We ran GGA-PBE on CsPb$_{2}$Nb$_{3}$O$_{10}$ in P4/mmm and found that its magnetization M is 0.00 μB per atom.